First-principles data

underdense amorphous InGaZnO4 of density 4.75 g/cm³, In atom (bonded to 4 O; to 5 O without the defect; 2.32 Å from the defect) at an O vacancy (charge +2; the missing O was bonded to 1 In, 1 Ga and 1 Zn; nearest metals In at 2.3 Å, Zn at 2.4 Å, Ga at 2.7 Å, Zn at 2.9 Å and Zn at 3.5 Å); LAK on r²SCAN geometries (remark: such values missed their lab check, which had only other elements; a learned potential made the glass; includes a lasting rearrangement of the glass); QCC C_Q for In-115 596 MHz